First-principles data

hydroxylated monoclinic ZrO2(-111), with 4.5 bridging OH per nm², after adsorbing 0.8 HCl per nm², 1.33 nm² cell by r2SCAN+rVV10 (remark: a rebuilt layer, which a real surface needn't reach) => mean Bader charge before the modification (surface O bonded to 1 H of the added atoms) -1.26 e, mean Bader charge after the modification (surface O bonded to 1 H of the added atoms) -1.25 e
m-WO3(001), initially bare, θ(HF) = 1.8 nm⁻², in-plane supercell area: 1.08 nm2 by r2SCAN+rVV10 => mean Bader charge before the modification (surface W bonded to 1 F of the added atoms) 3.12 e, mean Bader charge after the modification (surface W bonded to 1 F of the added atoms) 3.24 e, mean length of the intact back bonds to O before the modification (surface W bonded to 1 F of the added atoms) 1.929 Å, mean length of the intact back bonds to O after the modification (surface W bonded to 1 F of the added atoms) 1.908 Å
TiO2 (anatase) (001) surface, clean before treatment, with O loss of 5.5 atoms/nm² compensated by 2 F per lost O, in-plane supercell area: 1.28 nm2 by r2SCAN+rVV10 (remark: the starting surface has a lower form) => mean Bader charge before the modification (surface Ti bonded to 1 F of the added atoms) 2.33 e, mean Bader charge after the modification (surface Ti bonded to 1 F of the added atoms) 2.36 e, mean length of the intact back bonds to O before the modification (surface Ti bonded to 1 F of the added atoms) 1.946 Å, mean length of the intact back bonds to O after the modification (surface Ti bonded to 1 F of the added atoms) 1.897 Å
a rearranged form of bare C54-TiSi2(001), after adsorbing 11.5 O per nm², 1.57 nm² cell by r2SCAN+rVV10 (remark: a rebuilt layer, which a real surface needn't reach; r2SCAN+rVV10's magnetism here may be an artefact) => mean Bader charge before the modification (surface Ti bonded to 1 O of the added atoms) 1.28 e, mean Bader charge after the modification (surface Ti bonded to 1 O of the added atoms) 1.37 e, mean length of the intact back bonds to Si, Ti before the modification (surface Ti bonded to 1 O of the added atoms) 2.715 Å, mean length of the intact back bonds to Si, Ti after the modification (surface Ti bonded to 1 O of the added atoms) 2.762 Å
O/Pd(111) with 1.3 O atoms nm⁻² adsorbed on the originally clean surface, in-plane supercell area: 0.79 nm2 by r2SCAN+rVV10 (remark: its electronic state is in doubt; r2SCAN+rVV10's magnetism here may be an artefact) => mean Bader charge before the modification (surface Pd bonded to 1 O of the added atoms) -0.04 e, mean Bader charge after the modification (surface Pd bonded to 1 O of the added atoms) 0.23 e, mean length of the intact back bonds to Pd before the modification (surface Pd bonded to 1 O of the added atoms) 2.754 Å, mean length of the intact back bonds to Pd after the modification (surface Pd bonded to 1 O of the added atoms) 2.787 Å
H-terminated 4H-SiC(000-1) (one H per top C atom) after adsorption of 4.1 HF per nm², in-plane supercell area: 0.98 nm2 by r2SCAN+rVV10 (remark: a rebuilt layer, which a real surface needn't reach; on the hexagonally stacked one of this polytype's two terraces) => mean Bader charge before the modification (lifted surface Si bonded to 3 F of the added atoms) 2.91 e, mean Bader charge after the modification (lifted surface Si bonded to 3 F of the added atoms) 3.26 e, mean length of the intact back bonds to C before the modification (lifted surface Si bonded to 3 F of the added atoms) 1.873 Å, mean length of the intact back bonds to C after the modification (lifted surface Si bonded to 3 F of the added atoms) 1.814 Å
a rearranged form of fluorinated hexagonal La2O3(0001), with F, after replacing 5.0 O per nm² by 2 F each, 1.20 nm² cell by r2SCAN+rVV10 => mean Bader charge before the modification (surface La bonded to 1 F of the added atoms) 2.19 e, mean Bader charge after the modification (surface La bonded to 1 F of the added atoms) 2.21 e, mean length of the intact back bonds to F, O before the modification (surface La bonded to 1 F of the added atoms) 2.446 Å, mean length of the intact back bonds to F, O after the modification (surface La bonded to 1 F of the added atoms) 2.438 Å
originally bare (1-102) face of alpha-Al2O3 with 0.8 oxygen atoms removed per square nanometer and 2 Br put in place of each, in-plane supercell area: 1.22 nm2 by r2SCAN+rVV10 => mean Bader charge before the modification (surface Al bonded to 1 Br of the added atoms) 2.58 e, mean Bader charge after the modification (surface Al bonded to 1 Br of the added atoms) 2.56 e, mean length of the intact back bonds to O before the modification (surface Al bonded to 1 Br of the added atoms) 1.880 Å, mean length of the intact back bonds to O after the modification (surface Al bonded to 1 Br of the added atoms) 1.911 Å
Si0.5Ge0.5(100)-(2×1) precovered with 1 ML Cl (one per dimer atom), after adsorptive uptake of 6.5 O/nm², in-plane supercell area: 1.23 nm2 by r2SCAN+rVV10 (remark: a rebuilt layer, which a real surface needn't reach; one random arrangement of the alloy) => mean Bader charge before the modification (lifted surface Si bonded to 3 O of the added atoms) 0.56 e, mean Bader charge after the modification (lifted surface Si bonded to 3 O of the added atoms) 2.96 e, mean length of the intact back bonds to Ge before the modification (lifted surface Si bonded to 3 O of the added atoms) 2.401 Å, mean length of the intact back bonds to Ge after the modification (lifted surface Si bonded to 3 O of the added atoms) 2.402 Å
initially bare Si(100), with buckled dimers (p(2×2)), after adsorbing 5.1 HBr per nm², 1.18 nm² cell by r2SCAN+rVV10 (remark: a rebuilt layer, which a real surface needn't reach) => mean Bader charge before the modification (lifted surface Si bonded to 3 Br of the added atoms) -0.36 e, mean Bader charge after the modification (lifted surface Si bonded to 3 Br of the added atoms) 1.72 e
α-MoO3(010) (initially bare) at a coverage of 7.0 HCl/nm², in-plane supercell area: 1.29 nm2 by r2SCAN+rVV10 (remark: a rebuilt layer, which a real surface needn't reach; the slab may be too thin) => mean Bader charge before the modification (surface O bonded to 3 H of the added atoms) -0.70 e, mean Bader charge after the modification (surface O bonded to 3 H of the added atoms) -1.23 e
a rearranged form of amorphous Si3N4 with F and NH, after adsorbing 3.4 HF per nm², 1.16 nm² cell by r2SCAN+rVV10 (remark: a rebuilt layer, which a real surface needn't reach; one patch of a glass that a learned potential made) => mean Bader charge before the modification (surface N bonded to 1 H of the added atoms) -2.38 e, mean Bader charge after the modification (surface N bonded to 1 H of the added atoms) -2.03 e, mean length of the intact back bonds to Si before the modification (surface N bonded to 1 H of the added atoms) 1.754 Å, mean length of the intact back bonds to Si after the modification (surface N bonded to 1 H of the added atoms) 1.725 Å
initially bare Ru(10-10), after adsorbing 4.4 Br per nm², 0.92 nm² cell by r2SCAN+rVV10 (remark: r2SCAN+rVV10's magnetism here may be an artefact) => mean Bader charge before the modification (surface Ru bonded to 1 Br of the added atoms) -0.04 e, mean Bader charge after the modification (surface Ru bonded to 1 Br of the added atoms) 0.09 e, mean length of the intact back bonds to Ru before the modification (surface Ru bonded to 1 Br of the added atoms) 2.627 Å, mean length of the intact back bonds to Ru after the modification (surface Ru bonded to 1 Br of the added atoms) 2.643 Å
initially bare diamond(100), with symmetric dimers (2×1), after adsorbing 15.8 HF per nm², in-plane supercell area: 1.01 nm2 by r2SCAN+rVV10 (remark: r2SCAN+rVV10's magnetism here may be an artefact) => mean Bader charge before the modification (surface C bonded to 1 F of the added atoms) -0.04 e, mean Bader charge after the modification (surface C bonded to 1 F of the added atoms) 0.57 e, mean length of the intact back bonds to C before the modification (surface C bonded to 1 F of the added atoms) 1.469 Å, mean length of the intact back bonds to C after the modification (surface C bonded to 1 F of the added atoms) 1.562 Å
Cl/Rh(100) with 3.5 Cl atoms nm⁻² adsorbed on the originally clean surface, in-plane supercell area: 1.15 nm2 by r2SCAN+rVV10 (remark: its electronic state is in doubt) => mean Bader charge before the modification (surface Rh bonded to 1 Cl of the added atoms) -0.04 e, mean Bader charge after the modification (surface Rh bonded to 1 Cl of the added atoms) 0.07 e, mean length of the intact back bonds to Rh before the modification (surface Rh bonded to 1 Cl of the added atoms) 2.650 Å, mean length of the intact back bonds to Rh after the modification (surface Rh bonded to 1 Cl of the added atoms) 2.658 Å
rutile GeO2 with 3.7 substitutions per nm² (2 Br for one O) on its originally clean (110) facet, in-plane supercell area: 1.07 nm2 by r2SCAN+rVV10 (remark: a rebuilt layer, which a real surface needn't reach; sensitive to the slab's thickness; this coverage is unstable against its neighbours, or a lower structure was missed) => mean Bader charge before the modification (surface Ge bonded to 1 Br of the added atoms) 2.54 e, mean Bader charge after the modification (surface Ge bonded to 1 Br of the added atoms) 2.34 e, mean length of the intact back bonds to O before the modification (surface Ge bonded to 1 Br of the added atoms) 1.917 Å, mean length of the intact back bonds to O after the modification (surface Ge bonded to 1 Br of the added atoms) 1.894 Å
initially bare NiSi(010), in the setting Pnma, whose b is the shortest axis, after adsorbing 21.3 F per nm², 1.13 nm² cell by r2SCAN+rVV10 (remark: a rebuilt layer, which a real surface needn't reach; the starting surface has a lower form) => mean Bader charge before the modification (surface Si bonded to 3 F of the added atoms) 0.29 e, mean Bader charge after the modification (surface Si bonded to 3 F of the added atoms) 2.57 e, mean length of the intact back bonds to Ni, Si before the modification (surface Si bonded to 3 F of the added atoms) 2.407 Å, mean length of the intact back bonds to Ni, Si after the modification (surface Si bonded to 3 F of the added atoms) 2.555 Å
N/NiAl(110) with 8.7 N atoms nm⁻² adsorbed on the originally clean surface, in-plane supercell area: 0.92 nm2 by r2SCAN+rVV10 (remark: a rebuilt layer, which a real surface needn't reach) => mean Bader charge before the modification (lifted surface Al bonded to 3 N of the added atoms) 1.68 e, mean Bader charge after the modification (lifted surface Al bonded to 3 N of the added atoms) 2.44 e, mean length of the intact back bonds to Ni before the modification (lifted surface Al bonded to 3 N of the added atoms) 2.448 Å, mean length of the intact back bonds to Ni after the modification (lifted surface Al bonded to 3 N of the added atoms) 2.575 Å
Ge(111):H (one H per top Ge atom) after 4.8 nm⁻² of the H is displaced by F, in-plane supercell area: 1.25 nm2 by r2SCAN+rVV10 => mean Bader charge before the modification (surface Ge bonded to 1 F of the added atoms) 0.31 e, mean Bader charge after the modification (surface Ge bonded to 1 F of the added atoms) 0.70 e, mean length of the intact back bonds to Ge before the modification (surface Ge bonded to 1 F of the added atoms) 2.438 Å, mean length of the intact back bonds to Ge after the modification (surface Ge bonded to 1 F of the added atoms) 2.433 Å
a rearranged form of hydroxylated tetragonal SrTiO3(001), SrO-ended, with OH that bridge two Sr and lattice OH, after replacing 3.3 OH per nm² by Cl, 1.21 nm² cell by r2SCAN+rVV10 => mean Bader charge before the modification (surface Sr bonded to 1 Cl of the added atoms) 1.63 e, mean Bader charge after the modification (surface Sr bonded to 1 Cl of the added atoms) 1.63 e, mean length of the intact back bonds to O before the modification (surface Sr bonded to 1 Cl of the added atoms) 2.613 Å, mean length of the intact back bonds to O after the modification (surface Sr bonded to 1 Cl of the added atoms) 2.617 Å
OH-covered amorphous HfO2 (6.7 nm⁻²) at a HCl coverage of 1.7 nm⁻², in-plane supercell area: 1.20 nm2 by r2SCAN+rVV10 (remark: a rebuilt layer, which a real surface needn't reach; one patch of a glass that a learned potential made) => mean Bader charge before the modification (surface O bonded to 1 H of the added atoms) -1.33 e, mean Bader charge after the modification (surface O bonded to 1 H of the added atoms) -1.31 e, mean length of the intact back bonds to Hf before the modification (surface O bonded to 1 H of the added atoms) 2.158 Å, mean length of the intact back bonds to Hf after the modification (surface O bonded to 1 H of the added atoms) 2.300 Å
GaN(10-10) with OH singly capping each uppermost Ga and H singly capping each uppermost N, 1.0 OH per nm² of which are substituted by Br, in-plane supercell area: 0.99 nm2 by r2SCAN+rVV10 => mean Bader charge before the modification (surface Ga bonded to 1 Br of the added atoms) 1.75 e, mean Bader charge after the modification (surface Ga bonded to 1 Br of the added atoms) 1.62 e, mean length of the intact back bonds to N before the modification (surface Ga bonded to 1 Br of the added atoms) 1.946 Å, mean length of the intact back bonds to N after the modification (surface Ga bonded to 1 Br of the added atoms) 1.938 Å
W(110) precovered with 0.5 ML O in threefold hollow sites (2×1), with 14.2 F/nm² then adsorbed, in-plane supercell area: 1.13 nm2 by r2SCAN+rVV10 (remark: a rebuilt layer, which a real surface needn't reach) => mean Bader charge before the modification (lifted surface W bonded to 5 F of the added atoms) 0.38 e, mean Bader charge after the modification (lifted surface W bonded to 5 F of the added atoms) 3.42 e, mean length of the intact back bonds to O before the modification (lifted surface W bonded to 5 F of the added atoms) 2.038 Å, mean length of the intact back bonds to O after the modification (lifted surface W bonded to 5 F of the added atoms) 1.904 Å
a-Si2N2O surface with 1.7 NH2, 3.4 OH and 3.4 NH per nm², after 6.8 HCl per nm² have adsorbed, in-plane supercell area: 1.18 nm2 by r2SCAN+rVV10 (remark: a rebuilt layer, which a real surface needn't reach; one patch of a glass that a learned potential made; the starting surface has a lower form) => mean Bader charge before the modification (surface N bonded to 1 H of the added atoms) -2.38 e, mean Bader charge after the modification (surface N bonded to 1 H of the added atoms) -2.00 e, mean length of the intact back bonds to Si before the modification (surface N bonded to 1 H of the added atoms) 1.761 Å, mean length of the intact back bonds to Si after the modification (surface N bonded to 1 H of the added atoms) 1.732 Å